Computed values

With SevenNet-l3i5+D3(BJ) (machine-learned potential), we obtain for cubic double perovskite Ba2LuBiO6 a formation energy per atom of -2.57 eV/atom.

With LDA, we obtain for MoRu [Pmma] (at the lattice parameters of MoPt) (remark: doubtful) an average band velocity magnitude at EF of 3.606 10⁵ m/s.

Calculations on TaNb2N3 [P4/mmm] with HSE yield a density of states within about 0.2 eV of the Fermi energy of 0.556 states/eV per atom.

Calculations on In5AlAs3Bi3 [P3m1] with r²SCAN yield a V/N of 32.3 A^3/atom.

Calculations on RbGdIn2I6 [R3] with HSE yield a CBM effective mass of 1.72 m_0.

Calculations on NbPtZn [P-6m2] with HISS (remark: without LO-TO splitting) yield a maximum zone-center phonon frequency (no LO-TO splitting) of 245 cm^-1.

With LDA (VWN), we obtain for trigonal selenium [P3121] ((11-20) plane strained biaxially by +1.6%) a calculated energy gap of 0.64 eV. As measured, unstrained Se (P3121) has a band gap of 1.8 eV (298 K).

With r²SCAN, we obtain for Sr3BeN2O [P4/mmm] a calculated Eg^dir of 1.561 eV.

Calculations on ordered In0.5Al0.5P0.75As0.25 [P-4m2] with GGA-PBEsol yield a formation energy per atom of -0.36 eV/atom.

Calculations on ordered CsLiTe0.75S0.25 [I4mm] with r²SCAN yield a density of 4.033 g/cm3, a mean nearest-neighbour (NN) spacing of 3.026 Å, a unit-cell parameter a of 6.990 Å, a c-axis lattice parameter of 16.42 Å and a ⟨d⟩ from the S site to its 4 NNs of 2.553 Å.

With r²SCAN, we obtain for Cd3SnSe4 [Pm-3m] a density of 6.705 g/cm3, a mean nearest-neighbour (NN) spacing of 2.880 Å, a unit-cell parameter a of 5.761 Å, an average distance between Cd and its 6 nearest neighbours of 2.880 Å and an average distance between Sn and its 6 nearest neighbours of 2.880 Å.

Calculations on CdPb3Se2STe [Cm] with PET-OMAD-S (machine-learned potential) yield a lowest ω_opt(Γ) (< 0 if imaginary) of 29.82 cm^-1.

Calculations on KZrO3 [C2/m] with GGA-PBEsol yield a V/N of 14.3 A^3/atom.

Calculations on Cu3GaS4 [I-42m] with r²SCAN yield a V/N of 17.9 A^3/atom.

Calculations on ZnGa2GeN4 [I-42m] ((001) plane strained biaxially by +4.5%) with PET-MAD-S 1.6+D3(BJ) (machine-learned potential) yield a strain energy per atom of 31.95 meV atom⁻¹ and a half-trace of the in-plane stress tensor (compression negative) of 9.774 GPa.

With HSE, we obtain for Hf2Nb2N3 [I4/mmm] (remark: doubtful: it includes the strain energy of another functional's geometry) a formation energy per atom of -1.39 eV/atom.